Simulation summary

a-Ta2O5 with a surface OH coverage of 4.7 per nm², reaction O-H* + Ru(dmpd)2 → O-Ru(dmpd)* + Hdmpd (Ru(dmpd)2 = bis(2,4-dimethylpentadienyl)ruthenium), at a gas pressure of 10 Pa, in a 1.27 nm² simulation cell; transition-state theory on r2SCAN+rVV10 (remark: this method missed its lab check on sticking probabilities; a higher saddle may lie on the way; an upper limit; one patch of a glass that a learned potential made; the slab has a lower form); Arrhenius activation energy at 250 °C, relative to the adsorbed state 0.48 eV; log10 of the attempt frequency for reaction from the adsorbed state in s⁻¹ at 250 °C 12.5; log10 of the rate constant from the adsorbed state in s⁻¹ at 250 °C 8.0; log10 of the reaction probability at 250 °C -0.2
wz-Al0.67Sc0.33N alloyed with P at an anion fraction of 4.17%, fully relaxed, single Al32Sc16P2N46 SQS, single domain; HSE06 (remark: not checked against measurements); stress-form piezoelectric constant (e33) 2.12 C/m2; stress-form piezoelectric constant (e31) -0.61 C/m2; stress-form piezoelectric constant (e15) -0.24 C/m2; e31,f -1.72 C/m2
a-InGaZnO4 with a surface OH coverage of 6.9 per nm², reaction O-H* + Ru(EtCp)2 → O-Ru(EtCp)* + EtCpH (Ru(EtCp)2 = bis(ethylcyclopentadienyl)ruthenium) at a full inhibitor layer of (dimethylamino)trimethylsilane (bound by SiMe3(NMe2) + H* → SiC3H9* + C2H7N; 3.4 per nm²), at a gas pressure of 10 Pa, in a 1.16 nm² simulation cell; transition-state theory on HSE06-D3(BJ)//r2SCAN+rVV10 (remark: not checked against measurements; crowded by its periodic images; from a constrained structure, not a true saddle; one patch of a glass that a learned potential made; the slab has a lower form; with estimated vibrations); Arrhenius activation energy at 250 °C, relative to the adsorbed state 5.36 eV; log10 of the rate constant from the adsorbed state in s⁻¹ at 250 °C -39.0
amorphous Al2O3 surface at a coverage of 7.2 OH per nm², Si atom (bonded to 4 I, and to O of the surface) of intact adsorbed SiI4, adsorbed at an areal density of 0.90/nm²; r2SCAN on r2SCAN+rVV10 geometries (remark: one small patch, and a learned potential made the glass; the surface is metastable, as it has a lower form; at best metastable, as a reacted form is lower); ground-state Bader charge of Si 1.96 e; Bader charge on Si in the core-hole state, including the charge of the hole 0.83 e; gain in QTAIM electron population of the adsorbate due to the core hole (exaggerates the charge transfer) 0.25
purple plague (Fm-3m, no. 225), fluorite structure, uniaxial tension along [110], all other stress components relaxed; r2SCAN (remark: this method missed its lab check); ideal strength in tension (first peak of the true stress vs. strain curve) 16.1 GPa; theoretical strength as a fraction of the modulus of elasticity E 0.136
Ta(NH3)I3(ads) → Ta(NH2)I3(ads) + H(ads) on ε-TaN(10-11) (N termination); r2SCAN+rVV10//rev-vdW-DF2 (remark: the same calculation in rev-vdW-DF2 missed its lab check; further bonds break past the saddle); activation energy from the adsorbed reactant 0.66 eV
intermediate of the gas-phase ligand exchange Rh(C2H4)2(acac) + Al(CH3)3 → Rh(C2H4)2(CH3) + Al(acac)(CH3)2, singlet, with both the old and the new bonds; acac: acetylacetonate; PW6B95-D3(BJ)//ωB97X-D3(BJ) (remark: not checked against measurements); H − H(separated reactants) at 298 K -76.5 kJ/mol
bare (110) face of tungsten, HCOOH adsorbed, at a gas pressure of 10 Pa, in a 1.13 nm² simulation cell; transition-state theory on optB88-vdW//r2SCAN+rVV10 (remark: not checked against measurements); log10 of the equilibrium site occupancy (fraction of sites) by the intact molecule at 250 °C, neglecting reactions 0.0
a-Si2N2O with NH2, OH and NH surface densities of 1.7, 3.4 and 3.4 nm⁻², reaction O-H* + Ge2H6 → O-GeH3* + GeH4, in-plane cell area 1.18 nm²; HSE06-D3(BJ)//r2SCAN+rVV10 (remark: r2SCAN+rVV10 missed its lab check on barriers; a lower path may exist; its edge-sharing tetrahedra may be unusually reactive; one patch of a glass that a learned potential made; the saddle may be that of another motion; the slab has a lower form); Ea from the adsorbed state 1.79 eV; ETS relative to the separated reactants 1.18 eV
gaseous BH(OMe), name: hydrido(methoxo)boron; ωB97M-V//ωB97X-D3(BJ) (remark: not checked against measurements); VIE 7.84 eV; adiabatic ionization energy (AIE) 6.22 eV; adiabatic electron affinity (AEA) 0.16 eV; anion VDE 0.43 eV
Al(CH3CH(CH2)CH3) adsorbed at the Al/Sc-terminated (111) face of Al3Sc; r2SCAN+rVV10//rev-vdW-DF2 (remark: the same calculation in rev-vdW-DF2 missed its lab check); E_form (ref. Al(s), CH4(g), H2(g)) 2.05 eV
STHs (O-O peroxide defect, q = +2) in a-Ga-Zn-O (Ga/Zn = 2/1), located within a few Å of an O atom contributing to the VBM, whose bonds were originally 1.82 Å to Ga and 1.90 and 1.94 Å to Zn; HSE06 (remark: a learned potential made the glass; not checked against measurements, and a related check on crystals missed; a single hole may be bound too weakly; one site in one model; a lower form of another sort isn't counted); effective two-electron correlation energy (U_eff) -1.33 eV